First-principles data

With r²SCAN-D4//ωB97X-D3(BJ), we obtain for the gas-phase dissociative electron attachment e⁻ + ScH → Sc + H⁻ (remark: not checked against measurements; a ground state's spin is unsure) a thermochemical threshold energy at 0 K of 1.89 eV.
Calculations on the fragmentation of an isolated Ir(NH₂)₂ molecule into Ir(NH₂)⁻ and NH₂ upon electron attachment with PBE0-D3(BJ)//ωB97X-D3(BJ) (remark: not checked against measurements) yield a thermochemical threshold energy at 0 K of 2.72 eV.
With r²SCAN-D4//ωB97X-D3(BJ), we obtain for the gas-phase ion-pair formation e⁻ + Ge(allyl)2 → Ge(allyl)⁺ + allyl⁻ + e⁻ (remark: not checked against measurements) a thermochemical threshold energy at 0 K of 8.21 eV.
With PBE0-D3(BJ)//ωB97X-D3(BJ), we obtain for the gas-phase dissociative ionization e⁻ + SiH(OMe) → SiH + OCH3⁺ (rearranged) + 2 e⁻ (remark: not checked against measurements) a thermochemical threshold energy at 0 K of 11.78 eV.